Calculated properties

At the DFT-r2SCAN level, Ge1 O4 Zn2 (No. 91) shows a net magnetic moment of 0.00 μB/atom.